Computed values

TaWS3Se (P3m1, trigonal); LDA (VWN); computed Eg 0.00 eV
BaAl2HfO6 (R32, rhombohedral), at 3 GPa; DFT-PBE; computed Eg 3.18 eV
ordered Al0.5Ga0.5BN2 (Amm2, orthorhombic), +1% uniaxial strain along [001]; HSE06@PBE; computed Eg 4.39 eV
BiRuO3 (P4mm, tetragonal); WC; computed Eg 0.00 eV